First-principles data

PBE+D3(BJ) run on trigonal ordered GaSe₀.₅S₀.₅ (P3m1, trigonal), P3m1-type order, 17% pairs of dissimilar atoms finished: relative energy vs. the P6̄m2 ordering with 33% heteroatomic pairs = -0.469 meV atom⁻¹